First-principles data

formula & case & theory & remark & I$_{IR}$ per cell (E ⊥ surface) [km/mol] \\
\hline
α-cristobalite SiO$_{2}$(101) surface with 4.9 single silanol groups per nm² & band of the O-H stretch of OH bonded to Si (one mode per cell) at the reacting site before the step O-SiMe3* + BCl3 → O-BCl2* + SiMe3Cl (earlier: SiMe3(NMe2) binds at O-H and loses NMe2 as HNMe2), 1.6 nm² cell & r2SCAN+rVV10 & not checked against measurements & 29 \\